Computed values

Task: estimate the ωB97M-V//ωB97X-D3(BJ) result for the gas-phase dissociative electron attachment e⁻ + TiH(iPr)3 → Ti(iPr)3 + H⁻ (remark: not checked against measurements).
Answer: thermochemical threshold energy at 0 K 2.02 eV

Q: What does r2SCAN give for an O atom (bonded to 2 In and 1 Ga; 2.57 Å from the defect) at interstitial H (charge +1; as a hydroxyl; nearest metals Ga at 2.3 Å, Ga at 2.7 Å, In at 2.7 Å, Ga at 2.8 Å and Ga at 2.9 Å) in amorphous In-Ga oxide (In:Ga = 1:2) (remark: such values missed their lab check; a learned potential made the glass; includes a lasting rearrangement of the glass)?
A: The quadrupole coupling C_Q of ¹⁷O is 5.30 MHz and the field-gradient asymmetry η is 0.51.

Q: What does PBEsol on HSE06 geometries give for Y on Ti's site in rutile TiO2 in P42/mnm (charge 0, spin 1/2, about C1 symmetry, nucleus: O with 2 Ti at 1.89 to 1.90 Å and 1 Y at 2.18 Å, 2.67 Å from the atom with the most spin)?
A: The isotropic ¹⁷O hyperfine coupling a is -2.84 MHz, the axial ¹⁷O hyperfine coupling b (A∥ = a + 2b) is -6.16 MHz, the quadrupole coupling eQVzz/h of ¹⁷O is -1.05 MHz and the net spin on the atom (in its Voronoi cell) is 0.038 electrons.

Task: estimate the BEEF-vdW on rescaled rev-vdW-DF2 geometries result for outward carbon transport at the (100)-oriented tungsten surface (θ_C = 1.2 nm⁻², IS: lowest subsurface minimum at depth ≤ 2.15 Å, FS: lowest on-surface minimum) (remark: the same calculation in rev-vdW-DF2 missed its lab check).
Answer: overall barrier (without zero-point energy) 0.65 eV

Task: estimate the DD-PBE0 on HSE06 geometries result for Cd on Ga's site next to O on P's site in zinc-blende GaP in F-43m (charge -1, spin 1/2, about C3v symmetry, nucleus: P with 4 Ga at 2.36 to 2.40 Å, 2.4 Å from the atom with the most spin, mean of 6 alike) (remark: this charge is never the stable one; probably depends on the cell's size).
Answer: net spin on the atom (in its Voronoi cell) 0.025 electrons

Q: What does PBEsol give for La:HfO2 in the antipolar Pbca phase, 6.25 cation% La, with compensating V_O on 1.56% of O sites (coherent with the (001) plane of the polar phase at -2% biaxial strain, in its own most stable orientation, one SQS supercell (Hf30La2O63)) (remark: not checked against measurements)?
A: The shortest edge of the pseudocubic cell is 4.943 Å, the middle edge of the pseudocubic cell is 5.154 Å and the longest edge of the pseudocubic cell is 5.258 Å.

Q: What does RPBE give for diffusion of the interstitial C along the coincidence interface of C54 TiSi2(001) with Ru(0001) (matched at 1:3 surface cells, rotated by 29.9°, Ru strained by 2% and 1.4%, with a the shortest axis and c the longest) (remark: the same calculation in r2SCAN missed its lab check; an idealized interface)?
A: The migration barrier (along [110]) is 1.07 eV, the migration barrier (in the plane, perpendicular to [110]) is 1.29 eV, the migration barrier in the easiest direction minus the bulk's is 0.23 eV and the migration barrier in the easiest direction minus the bulk's, plus the segregation energy is -0.43 eV.

Task: estimate the r2SCAN result for a Zn atom (bonded to 4 O; 3.22 Å from the defect) at interstitial H (charge -1; as H on metal; nearest metals Zn at 1.7 Å, In at 1.9 Å, Zn at 2.7 Å, Zn at 2.8 Å and Zn at 3.0 Å) in amorphous In-Zn mixed oxide with a molar In-to-Zn ratio of 1:5 (remark: such values missed their lab check; a learned potential made the glass; usually not the lowest form at this charge; includes a lasting rearrangement of the glass).
Answer: quadrupole coupling C_Q of ⁶⁷Zn 22.0 MHz and field-gradient asymmetry η 0.26

Q: What does r2SCAN+rVV10 give for a shorted capacitor of polar (Pca21) Hf0.5Zr0.5O2 (001) between NiO2-ended LaNiO3(001) electrodes (8 cation planes thick, ordered alloy, cubic perovskite LaNiO3 strained to fit the film, abrupt single-domain model, polarization counted from cubic fluorite) (remark: not checked against measurements; the electrode is strained by up to 6.2%; an electrode reconstructed; a band edge is near the Fermi level in r2SCAN+rVV10, so carriers may spill into the film)?
A: The out-of-plane electric field in the film (negative if it opposes the polarization) is -1.0 MV/cm.

Task: estimate the harmonic transition-state theory on optB88-vdW//rev-vdW-DF2 result for the reaction Ir(C2H4)2(Cp)* → Ir(C2H4)2* + (Cp)* on Ir(211) precovered with 5.5 H per nm² (1.82 nm² cell) (remark: the same calculation in rev-vdW-DF2 missed its lab check on clean surfaces' barriers; an adsorbate's ring lies on the surface, and has nearly left its metal; the barrier may be far too high, as the path may not begin at the reactant's lowest pose; may be too fast, as any rise to the separated fragments isn't counted).
Answer: log10 of the forward rate constant in s⁻¹ (200 °C) -1.1, log10 of the forward rate constant in s⁻¹ (300 °C) 1.2 and log10 of the forward rate constant in s⁻¹ (400 °C) 2.9

Q: What does optB88-vdW on rev-vdW-DF2 geometries give for an ordered monolayer of the carboxylic acid C13H26O2 (R-COOH → RCOO* + ½ H2, R = dodecyl) on bare Nb(110) (3.72 molecules per nm², 2 per cell) (remark: not checked against measurements; noisy by about 0.05 eV)?
A: The work function of the uncoated surface is 4.70 eV.

Q: What does binary-encounter-Bethe (BEB) theory on G0W0 levels//ωB97X-D3(BJ) give for gaseous Pd(CO) (name: carbonylpalladium) (remark: not checked against measurements)?
A: The total electron-impact ionization cross section at 70 eV is 10.4 Å², the total electron-impact ionization cross section at 100 eV is 10.3 Å², the total electron-impact ionization cross section at 200 eV is 8.63 Å², the total electron-impact ionization cross section at 500 eV is 5.33 Å² and the total electron-impact ionization cross section at 1000 eV is 3.30 Å².

Q: What does harmonic transition-state theory on rev-vdW-DF2 give for the reaction Mo(CH2CHCH2)Cp(CO)2* → Mo(CH2CHCH2)(CO)2* + (Cp)* on Mo(321) precovered with 6.6 CO per nm² (slab cell with a surface area of 1.67 nm²) (remark: this method missed its lab check on clean surfaces' barriers; an adsorbate's ring lies on the surface, and has nearly left its metal; the barrier may be far too high, as the path may not begin at the reactant's lowest pose; the path may rise further; only an estimate, as no saddle converged; may be too fast, as any rise to the separated fragments isn't counted)?
A: The log10 of the forward rate constant in s⁻¹ (200 °C) is -19.1, the log10 of the forward rate constant in s⁻¹ (300 °C) is -13.2 and the log10 of the forward rate constant in s⁻¹ (400 °C) is -9.1.

Q: What does r2SCAN on HSE06 geometries give for C on Al's site next to Mg on Al's site in alpha-Al2O3 in R-3c (charge -1, spin 1/2, about C1 symmetry, nucleus: O with 1 C at 1.41 Å and 3 Al at 1.95 to 2.13 Å, 1.41 Å from the atom with the most spin)?
A: The quadrupole coupling eQVzz/h of ¹⁷O is -8.82 MHz and the net spin on the atom (in its Voronoi cell) is 0.051 electrons.

Task: estimate the LAK on r2SCAN geometries result for Cd-doped AlP (F-43m, 6.25% of Al sites substituted, 1.5×10²¹ cm⁻³) (periodically doped with neutral impurities, r2SCAN cell parameters from before doping, excluding SOC) (remark: the same calculation in HSE06 missed its lab check).
Answer: calculated change in the band gap (undoped host with as many holes in jellium) 0.050 eV, optical effective mass (undoped host with as many holes in jellium) 0.698 m_e and unscreened plasma energy (undoped host with as many holes in jellium) 1.73 eV

Task: estimate the r2SCAN with semicore states result for an O atom (bonded to 1 In and 2 Ga at 1.86 to 2.20 Å) (the higher in coupling of 2 such) in amorphous In-Ga mixed oxide with a molar In-to-Ga ratio of 1:5 (quenched, defect-free, sample ID 8) (remark: such values missed their lab check; a learned potential made the glass).
Answer: quadrupole coupling C_Q of ¹⁷O 4.90 MHz

Q: What does PBEsol on HSE06 geometries give for an O vacancy (charge 0; 4.9 Å into the amorphous SiO2 from the interface; nearest its centre are Si at 1.3 Å, Si at 1.4 Å and O at 2.2 Å) in a stack of HfO2 (monoclinic, (001) orientation) on SiO2 (amorphous) (remark: atoms' shifts narrowly missed their lab check; one small model of the interface)?
A: The initial-state Si 2p binding-energy shift caused by the defect (one atom 3.9 Å from the defect's centre) is 0.07 eV, the initial-state O 1s binding-energy shift caused by the defect (mean over 2 atoms 3.9 Å from the defect's centre) is -0.01 eV and the initial-state Si 2p binding-energy shift caused by the defect (one atom 4.0 Å from the defect's centre) is 0.01 eV.

Task: estimate the r2SCAN+rVV10 result for a Pca2_1 ZrO2 (100) slab in vacuum (6 cation layers) (polar axis [001], bare (1×2) slab, 2 Dy on Zr sites and 1 oxygen vacancy per 51 Å², dopants in the topmost cation layer) (remark: not checked against measurements; the doped film is only metastable).
Answer: solution energy (taking up bixbyite Dy2O3 and giving off monoclinic ZrO2) 0.216 eV per Dy and change on doping in the vacuum-level step (face near the dopants minus far face) -1.04 eV

Task: estimate the PBEsol result for vacancy-compensated Cr-doped Hf0.5Zr0.5O2 (monoclinic, P21/c) with 18.8% Cr on cation sites and 4.69% vacancies on O sites (σ = 0, single SQS configuration, Hf13Zr13Cr6O61) (remark: not checked against measurements).
Answer: shortest edge of the pseudocubic cell 5.091 Å, middle edge of the pseudocubic cell 5.099 Å and longest edge of the pseudocubic cell 5.258 Å

Task: estimate the HSE06 result for interstitial O near the interface of HfSiO4 on Si(001) (0.8 Å into the Si from interface 2, the lower (001) face of Si against HfSiO4, bonded to 2 Si at charge 0, bonded to 1 Hf + 1 Si at charge -2) (remark: one site in one model; one charge is only metastable; its depth differs with its charge; this method missed its lab check).
Answer: transition level above valence band of Si (0/-1) 2.53 eV, transition level below conduction band of Si (0/-1) -1.41 eV, transition level above valence band of amorphous HfSiO4 (0/-1) 5.86 eV and transition level below conduction band of amorphous HfSiO4 (0/-1) 0.04 eV

Task: estimate the r2SCAN + Landauer transport result for fcc Cu Σ7 (111) twist boundary with Ta (substitutional (Cu replaced), solute loading 2.58 atoms per nm²) (remark: this method missed its lab check on pure metals' clean boundaries; the solute changed the boundary's structure; may not be converged).
Answer: specific resistance added to the clean boundary's 0.354 fΩ m², specific resistance 0.458 fΩ m², mean electron reflection probability 33.8 % and Landauer conductance per area 0.7381 ×10¹⁵ S/m²

Q: What does rev-vdW-DF2 give for RuH2(PF3)4 adsorbed on the Al-terminated RuAl(100) surface pre-covered by 13.6 H nm⁻² (slab cell with a surface area of 1.61 nm²) (remark: an adsorbed state may be short-lived; it may split as it lands)?
A: The net Bader charge on the adsorbate is -0.26 e, the work function change on adsorption is -0.75 eV and the highest harmonic wavenumber of the adsorbate is 1929 cm-1.

Task: estimate the RPBE at r2SCAN's lattice result for a C–Si defect pair (C_As–Si_Ga) in gallium(III) arsenide (charge 0, C3v symmetry, local vibrational mode: the highest of 4, shared by the defect's C and Si).
Answer: harmonic wavenumber (64-site cell, one k-point) 656 cm-1

Q: What does transition-state theory on r2SCAN+rVV10 give for a single Al atom adsorbed at the B step edge (triangular microfacet) of Mg(0001) (remark: this method missed its lab check on barriers; the adatom is metastable, as it's lower once it enters or rearranges the surface)?
A: The rate per path of hopping along the step's foot (25 °C) is 1.7e+08 s⁻¹, the rate per path of hopping along the step's foot (100 °C) is 1.3e+09 s⁻¹, the rate per path of hopping along the step's foot (250 °C) is 1.2e+10 s⁻¹ and the rate per path of hopping along the step's foot (400 °C) is 4.4e+10 s⁻¹.

Q: What does r2SCAN give for interstitial P in CoSi in P213 (P takes a site of Si and pushes that atom out, under 1 bar of P2, if no compound forms) (remark: not checked against measurements)?
A: The log10 of the solubility in P atoms per host atom (100 °C) is -72.1, the log10 of the solubility in P atoms per host atom (400 °C) is -42.0 and the log10 of the solubility in P atoms per host atom (800 °C) is -28.0.

Task: estimate the PBEsol on HSE06 geometries result for a Ga–vacancy defect pair (Ga_Mg–V_Mg) in magnesia (charge +2, spin 3/2, about C2v symmetry, nucleus: Mg with 6 O at 2.00 to 2.23 Å, 2.23 Å from the atom with the most spin, mean of 2 alike) (remark: the isotropic part lacks core polarization).
Answer: isotropic ²⁵Mg hyperfine coupling a 0.96 MHz and axial ²⁵Mg hyperfine coupling b (A∥ = a + 2b) -0.17 MHz

Q: What does r2SCAN+rVV10 give for a loss peak (mostly the O-H stretch of hydrogen-bonded OH bonded to Si) in the infrared difference spectrum (after less before, reacting groups only, field normal to the surface, 20 cm-1 line width) of the step O-H* + HfCl4 → O-HfCl3* + HCl on β-Si3N4(0001) functionalized with OH at 6.0/nm² and NH at 6.0/nm² (1.5 nm² per periodic cell) (remark: such values missed their lab check in r2SCAN+rVV10; the product may have lower forms)?
A: The harmonic wavenumber is 3602 cm-1.

Q: What does DD-r2SCAN give for an In–Cu defect pair (In_Hf–Cu_i) in m-hafnium dioxide (lowest-energy structure taken separately for each charge) (remark: not checked against measurements)?
A: The relaxation volume (charge +1, Fermi level at the valence band top) is 8.6 Å³ and the relaxation volume (charge +1, Fermi level at the conduction band bottom) is 9.8 Å³.

Task: estimate the r2SCAN+rVV10 result for a neutral Mg atom on Ga's site in clean (110) surface of GaP (in-plane supercell area 1.25 nm²).
Answer: mean length of the Mg atom's bonds to the host (in the top atomic layer) 2.47 Å, mean length of the Mg atom's bonds to the host (in the second atomic layer) 2.52 Å, mean length of the Mg atom's bonds to the host (in the third atomic layer) 2.47 Å, mean length of the Mg atom's bonds to the host (in the fourth atomic layer) 2.46 Å and mean length of the Mg atom's bonds to the host (in the sixth atomic layer) 2.46 Å

Q: What does r2SCAN give for an extra Ir atom in amorphous SnO2 (charge -1, mean over cells' lowest sites) (remark: a learned potential made the glass; charge or spin leaves the guest in some cells)?
A: The Bader charge of Ir is 0.80 e and the net spin moment is 0.0 μB.

Q: What does ωB97M-V/C-PCM//B3LYP-D4 give for the aqueous cleavage of the Si-O bond of SiF3-OHf(OH)3 (a cluster model of a silicate of Hf) by HF with H3O⁺ (3 further explicit waters, etchant at 1 mol/L, its parts already together, associative path) (remark: this method missed its lab check; the change with temperature is unreliable; the metal has fewer neighbors than in many solids, so may react far more easily than its film; the metal may hold too few waters; forms with a further bridge, which can be much lower, were left out)?
A: The log10 of the Eyring rate per bond in s⁻¹ (80 °C, 1 mol/L of preassociated etchant) is 6.4.

Q: What does ωB97M-V//ωB97X-D3(BJ) give for the gas-phase reaction HfCp2Cl2 + cyclo[OSiH2OSiH2OSiH2] → Hf(OSiH2OSiH2OSiH2(cyclo[CHCHCHCHCH]))CpCl2 (second reactant: a molecular model of a siloxane ring of three Si; surface modeled: silica) (remark: not checked against measurements; another of the model's groups binds in the highest saddle, which may lie too low)?
A: The activation enthalpy at 298 K (from separated reactants, singlet path) is 146.6 kJ/mol.